Calculated properties

a-InGaZnO4 (low density, 4.75 g/cc), O atom (bonded to 2 In and 1 Ga; 2.91 Å from the defect) at interstitial H (charge +1; as a hydroxyl; nearest metals In at 2.6 Å, In at 2.6 Å, Ga at 2.8 Å, Zn at 3.4 Å and In at 3.5 Å) by r2SCAN (remark: not checked against measurements; a learned potential made the glass; without the cell's charged background, about 0.2 eV higher per unit of positive charge; with the core hole its sign may differ) => initial-state oxygen 1s core-electron binding energy minus its mean value in the film without defects 0.37 eV, defect-induced initial-state shift in the O 1s binding energy of the same atom 0.24 eV